Compound & Space group & Method & Result & experiment \\
\hline
Cd$_4$Zn$_2$Se$_2$Te$_3$S & P1 & HSE & mass density 5.472 g/cm³; mean nearest-neighbour distance 2.542 Å; length of lattice vector a 7.092 Å; b-axis lattice constant 7.527 Å; unit-cell edge length c 7.530 Å; mean bond length at the Te site for 4-fold coordination 2.784 Å & - \\
Nb$_2$S$_5$ & C2/c & r²SCAN & mass density 3.566 g/cm³; mean nearest-neighbour distance 2.278 Å; length of lattice vector a 15.25 Å; b-axis lattice constant 6.380 Å; unit-cell edge length c 6.943 Å; interaxial angle β in the conventional cell 107.4 deg & - \\
ScPtCoIn & F-43m & r²SCAN & mass density 10.37 g/cm³; mean nearest-neighbour distance 2.782 Å; length of lattice vector a 6.424 Å; mean distance between the platinum site and the 8 closest atoms 2.782 Å & - \\
GeSSe & P-3m1 & r²SCAN+rVV10 & mass density 4.752 g/cm³; mean nearest-neighbour distance 2.468 Å; length of lattice vector a 3.506 Å; unit-cell edge length c 12.06 Å; mean distance between the germanium site and the 6 closest atoms 2.482 Å & GeSSe (α): density = 4 g/cm³ \\
ZrSiSb$_2$ & Amm2 & r²SCAN & mass density 6.749 g/cm³; mean nearest-neighbour distance 2.709 Å; length of lattice vector a 4.002 Å; b-axis lattice constant 4.097 Å; unit-cell edge length c 10.89 Å; mean distance between the silicon site and the 7 closest atoms 2.812 Å & - \\
Cu2CdZrS2Se2 & Fmm2 & r²SCAN & mass density 5.036 g/cm³; mean nearest-neighbour distance 2.387 Å; length of lattice vector a 8.054 Å; b-axis lattice constant 8.136 Å; unit-cell edge length c 11.13 Å; mean distance between the zirconium site and the 4 closest atoms 2.495 Å & - \\
BeZnS$_2$ & Pmn2$_1$ & HSE & mass density 3.396 g/cm³; mean nearest-neighbour distance 2.154 Å; length of lattice vector a 3.617 Å; b-axis lattice constant 7.296 Å; unit-cell edge length c 5.133 Å; mean distance between the beryllium site and the 4 closest atoms 2.134 Å & - \\
Y$_3$In$_3$Bi$_2$O$_{14}$ & C2 & r²SCAN & mass density 7.061 g/cm³; mean nearest-neighbour distance 2.129 Å; length of lattice vector a 10.50 Å; b-axis lattice constant 7.443 Å; unit-cell edge length c 7.542 Å; interaxial angle β in the conventional cell 90.93 deg & - \\
NaSr2Nb3O10 & P4/mmm & r²SCAN & mass density 4.561 g/cm³; mean nearest-neighbour distance 2.075 Å; length of lattice vector a 3.917 Å; unit-cell edge length c 15.12 Å; mean distance between the sodium site and the 8 closest atoms 3.104 Å & - \\
ZrTaN$_2$ & P-3m1 & GGA-PBEsol & mass density 10.95 g/cm³; mean nearest-neighbour distance 2.235 Å; length of lattice vector a 3.000 Å; unit-cell edge length c 5.844 Å & - \\
Rh & P6$_3$/mmc & r²SCAN & mass density 12.39 g/cm³; mean nearest-neighbour distance 2.691 Å; length of lattice vector a 2.693 Å; unit-cell edge length c 8.784 Å; shortest interatomic distance involving Rh 2.691 Å & Rh (cubic, Fm-3m): density = 12.4 g/cm³ \\
MgSmZn & P-62m & GGA-PBEsol & mass density 5.584 g/cm³; mean nearest-neighbour distance 2.958 Å; length of lattice vector a 7.474 Å; unit-cell edge length c 4.426 Å; mean distance between the samarium site and the 15 closest atoms 3.469 Å & - \\
CaMgCd$_2$O$_4$ & Cmmm & HSE & mass density 5.954 g/cm³; mean nearest-neighbour distance 2.253 Å; length of lattice vector a 6.545 Å; b-axis lattice constant 9.194 Å; unit-cell edge length c 3.274 Å; mean bond length at the Mg site for 6-fold coordination 2.224 Å & - \\
BaCu2 & Fd-3m & r²SCAN & mass density 6.953 g/cm³; mean nearest-neighbour distance 2.978 Å; length of lattice vector a 7.964 Å; mean distance between the copper site and the 6 closest atoms 2.816 Å & - \\
HfCr$_2$N & P4/nmm & r²SCAN & mass density 10.41 g/cm³; mean nearest-neighbour distance 2.212 Å; length of lattice vector a 3.051 Å; unit-cell edge length c 10.16 Å; first-shell ⟨d⟩ at the Cr site 2.515 Å & - \\
MoAl3 & P63/mmc & r²SCAN & mass density 4.923 g/cm³; mean nearest-neighbour distance 2.758 Å; length of lattice vector a 5.522 Å; unit-cell edge length c 4.519 Å; mean distance between the molybdenum site and the 12 closest atoms 2.764 Å & - \\